{"compound": "Y6Pd16Ga7", "space_group": "Fm-3m", "method": "r2SCAN meta-GGA", "density [g/cm3]": 9.00, "ΔE vs. competing phases [meV atom⁻¹]": 4, "crystal binding energy relative to isolated atoms [eV atom⁻¹]": 4.68, "density of states at the Fermi energy [per eV per atom]": 0.58}
{"compound": "Te4S5(100) surface", "space_group": "C2", "method": "r²SCAN+rVV10", "surface energy [J/m2]": 0.2}
{"compound": "CuBS2", "space_group": "Pna21", "method": "r2SCAN meta-GGA", "bulk modulus B0 [GPa]": 120}
{"compound": "Pb2Mn5O12", "space_group": "C2/m", "method": "r²SCAN+U+rVV10", "bulk modulus B0 [GPa]": 77}
{"compound": "Bi2HgO4", "space_group": "C2/m", "method": "HSE06 hybrid DFT", "computed minimum direct energy gap [eV]": 3.04}
{"compound": "SrAl4O7 (strontium dialuminate)", "space_group": "C2/c", "method": "HSE06 hybrid DFT", "computed minimum direct energy gap [eV]": 5.55, "density [g/cm3]": 3.25, "ΔE vs. competing phases [meV atom⁻¹]": 1, "experimental value": "SrAl4O7 (C2/c): optical gap 5.11 eV (powder, doped with 15% Dy3+, combustion synthesis, UV absorption); SrAl4O7 (β, orthorhombic, Cmme): density 4.84 g/cm³ (single crystal, X-ray density, phase prepared at high pressure)"}
{"compound": "Bi2NiO4", "space_group": "P4/ncc", "method": "r²SCAN+rVV10", "net spin moment [μB/atom]": 0.0}
{"compound": "Cr2B9P13", "space_group": "P3m1", "method": "r2SCAN meta-GGA", "largest atomic magnetic moment [μ_B]": 0.62, "magnetic polarization J [T]": 0.00, "magnitude of the spin polarisation P at the Fermi energy [%]": 0.00, "FM stabilisation energy against the most favourable competing order [meV per magnetic atom]": -4}